Computed values

fcc Rh Σ3(112)[1-10] symmetrical tilt grain boundary with B solute, solute coverage of one atom per 0.71 nm² | PBEsol (remark: the same calculation in r2SCAN missed its lab check) | segregation energy from interstitial solution in bulk rhodium to the energetically most favourable site (negative if bound): -1.25 eV
H at the Rh(111)/TiN(111) coincidence interface with Ti-terminated TiN, areal solute density 1/1.00 nm⁻², commensurate 16:13 surface cells, θ = 13.9°, ε(TiN) = -0.4%, -0.4% | PBEsol (remark: not checked against measurements; an idealized interface, with no sites tried inside the TiN) | segregation energy from interstitial solution in bulk rhodium to the energetically most favourable site (negative if bound): -0.31 eV